First-principles data

Mn substituted for Cu at the (211) twin boundary of θ-phase CuAl2, substitutional at a Cu site 3.1 Å from the GB plane, one solute per 0.74 nm² by DFT-r2SCAN (remark: not checked against measurements) => E_seg vs. substitutional solute in bulk CuAl2 (E_seg < 0: segregation favored) -0.13 eV